Computed values

Crystal  Space group  System  Method  Near-Fermi-level density of states (DOS, window half-width ≈ 0.2 eV) [states/eV per atom]
Hf3Rh2PdAl3(10-10)  P-62m  6.2 Å film  BEEF-vdW  1.001